According to r2SCAN+U, Mn2Li2GeO5 (space group Cmc21) has a calculated band gap of 1.37 eV.

At the r2SCAN+U level, HgNi8O9 (space group R-3m) shows a shear modulus of 41 GPa and a Young's modulus of 115 GPa.

According to DFT-r2SCAN, calcium yttrium hafnium selenide (CaY2HfSe6) (space group C2/m) has a volume of 27.6 Å³/atom.

At the DFT-r2SCAN level, tantalum niobium germanide (Ta2Nb6Ge) (space group R-3) shows a net magnetic moment of 0.00 μB/atom.

According to DFT-r2SCAN, zirconium tantalum ruthenium boride (Zr3TaRu4B8) (space group Pm) has a net magnetic moment of 0.00 μB/atom.

At the DFT-r2SCAN level, gold zirconium oxide (Au4ZrO4) (space group R-3m) shows a largest atomic moment of 0.63 μB, a magnetisation of 0.00 T and a lead of parallel spins over the best other order of -25 meV per magnetic atom.

According to DFT-r2SCAN, the (211) surface of FeTe2 (space group Pa-3) has a work function of 4.96 eV.

At the r2SCAN+rVV10 level, In2SiSe5 (space group Pnnm) shows a net magnetic moment of 0.00 μB/atom.

At the r2SCAN+rVV10 level, strontium calcium gold arsenide (SrCaAu2As2) (space group P-62m) shows a shear modulus of 27 GPa and a Young's modulus of 71 GPa.

According to r2SCAN+rVV10, platinum zirconium iridium sulfide (PtZrIrS5) (space group P3m1) has a calculated band gap of 0.00 eV.

At the r2SCAN+U level, Cu6B12O25 (space group C2) shows a bulk modulus of 190 GPa.

At the DFT-r2SCAN level, strontium cobalt ruthenium silicide (Sr6CoRuSi) (space group P63/mmc) shows a density of 3.26 g/cm³, a cohesive energy of 3.04 eV/atom and a states at Fermi level of 0.51 per eV per atom.

According to r2SCAN+rVV10, intermetallic LiZnIn3Bi4 (space group P-43m) has a bulk modulus of 39 GPa.

According to DFT (LDA), lithium manganese iron nitride (Li5Mn3Fe2N5) (space group Pmn21) has a volume of 9.0 Å³/atom.

According to DFT-r2SCAN, scandium aluminum oxide (ScAl3O6) (space group P21/c) has a formation energy of -3.39 eV/atom.

At the DFT-r2SCAN level, intermetallic MnIrAl (space group I4/mmm) shows a bulk modulus of 160 GPa.

According to DFT-HSE06, lead titanium rhenium oxide (Pb2TiReO6) (space group C2/m) has a largest atomic moment of 1.36 μB, a magnetisation of 0.00 T and a lead of parallel spins over the best other order of -104 meV per magnetic atom.

According to DFT-HSE06, cadmium zinc telluride (CdZnTe2) (space group P-4m2) has a calculated least direct gap of 1.82 eV and a calculated band gap with spin-orbit coupling of 1.52 eV.

At the DFT-r2SCAN level, U3N5 (space group C2/c) shows a formation energy of -1.65 eV/atom.

According to DFT-r2SCAN, intermetallic MnNi2 (space group Immm) has a formation energy of -0.13 eV/atom.

At the diffusion Monte Carlo on cohesion (with LDA's fixed nodes, against r2SCAN) level, CaTe (calcium telluride) (space group P63/mmc) shows a correction by diffusion Monte Carlo to the cohesive energy of 0.02 eV per atom.

At the DD-RSH-CAM with spin-orbit coupling level, NaSbO3 (sodium antimonate) (space group Cmcm) shows a calculated band gap of 5.58 eV. Measurements on NaSbO3 (ilmenite, R-3) find a band gap of 3.6 eV.

According to r2SCAN+U, RbKMnV2O7 (space group P42/mnm) has a formation energy of -2.39 eV/atom.

According to DFT-r2SCAN, AlB2P3 (space group Imm2) has a formation energy of -0.38 eV/atom.